{"formula": "Pt2Te (0001)", "sg": "P6_3/mmc", "case": "t_film = 13.0 Å", "xc": "r²SCAN", "work function Φ [eV]": 4.94}
{"formula": "Pb2SnSTe2", "sg": "P3m1", "xc": "GGA-PBEsol", "single-crystal elastic constant C33 [GPa]": 69.53, "single-crystal elastic constant C44 [GPa]": 46.35, "Poisson's ratio (Hill)": 0.261, "aggregate compressional wave velocity VP [km s⁻¹]": 3.372, "transverse elastic wave velocity in the polycrystal [km s⁻¹]": 1.917, "Debye temperature from elastic wave velocities [K]": 204.6}
{"formula": "Pt5NiAl9", "sg": "P3m1", "xc": "EV93", "density of states within about 0.4 eV of the Fermi energy [states/eV per atom]": 0.207}
{"formula": "RuRhPt2Al4 (110)", "sg": "P4mm", "case": "t_film = 6.5 Å", "xc": "HSE", "calculated electronic band gap [eV]": 0.00}